Relaxed structures from a DFT study of interstitial Al in HfZrO4 (P21)

They can include metastable forms and reference structures, such as a clean host or a free molecule. Learned potentials proposed many of the starting structures, and made any amorphous part.

A periodic cell (AlHf16O64Zr16, charge +1), relaxed in r2SCAN with forces of up to 0.24 eV/Å left:
97
Lattice="-0.0046 0 10.5321 10.0993 0 5.2652 -0.0023 10.1551 5.266" pbc="T T T"
O 2.244 0.951 1.967
Zr 0.851 2.578 2.534
Zr 3.988 0.011 2.922
O 2.642 3.436 3.293
O 0.126 1.25 3.897
O 0.179 6.344 3.861
O 5.512 1.142 4.03
O 0.08 3.828 4.099
O 2.865 0.693 4.606
O 8.008 0.667 4.608
O 2.835 5.891 4.573
Hf 3.887 2.453 4.989
Hf 1.181 5.058 5.424
O 2.188 3.26 5.897
O 7.238 3.265 5.921
O 2.244 8.478 6.01
O 4.84 1.258 6.465
O 9.887 1.285 6.492
O 4.851 6.38 6.46
O 4.87 3.827 6.624
O 2.129 0.703 7.177
O 7.221 0.701 7.196
O 2.16 5.815 7.154
O 7.179 5.777 7.178
Zr 1.138 2.534 7.668
Zr 6.244 2.558 7.652
Zr 1.196 7.63 7.742
Zr 6.248 7.631 7.744
Zr 3.893 5.136 7.988
Zr 8.868 5.127 8.074
O 2.864 3.296 8.495
O 7.954 3.217 8.574
O 2.878 8.319 8.646
O 7.98 8.293 8.61
O 5.23 1.263 9.039
O 0.199 1.283 9.122
O 0.202 6.339 9.147
O 5.231 6.339 9.127
O 5.283 3.831 9.242
O 0.22 3.802 9.317
O 0.191 8.876 9.343
O 5.273 8.826 9.367
O 2.84 0.733 9.738
O 7.867 0.73 9.834
O 2.861 5.777 9.808
O 7.871 5.813 9.838
Hf 3.894 2.528 10.004
Hf 8.828 2.534 10.401
Hf 3.863 7.587 10.356
Hf 8.974 7.626 10.37
Hf 1.193 0.053 10.711
Hf 1.171 5.093 10.678
Hf 6.216 5.074 10.703
Hf 1.16 10.138 10.715
Hf 6.282 10.107 10.752
O 7.144 3.262 11.233
O 2.285 3.146 11.252
O 7.305 8.306 11.269
O 2.217 8.371 11.256
O 4.768 1.312 11.624
O 9.867 1.27 11.731
O 9.905 6.348 11.735
O 4.854 6.331 11.751
O 9.88 3.806 11.926
O 4.903 8.849 11.934
O 9.952 8.909 11.944
O 4.677 3.764 11.956
O 2.156 5.819 12.402
O 7.175 0.687 12.463
O 7.184 5.743 12.464
Al 3.457 2.439 12.581
Zr 1.176 7.632 13.005
Zr 6.259 7.606 13.007
Zr 6.166 2.494 13.063
Zr 3.854 10.116 13.249
Zr 8.91 0.002 13.341
Zr 8.912 5.083 13.343
Zr 8.886 10.116 13.345
Zr 3.847 5.253 13.374
O 7.927 3.243 13.879
O 2.922 8.276 13.861
O 7.953 8.302 13.887
O 5.254 6.392 14.435
O 5.174 3.849 14.561
O 0.24 8.907 14.616
O 5.244 8.912 14.596
O 7.904 5.809 15.101
Hf 8.909 2.529 15.576
Hf 8.927 7.607 15.648
Hf 3.881 7.687 15.66
Hf 6.199 5.079 15.946
Hf 6.21 10.151 15.966
O 7.254 8.359 16.498
O 9.904 6.356 17.005
O 9.867 3.854 17.147
O 4.897 8.912 17.219
O 9.922 8.887 17.208
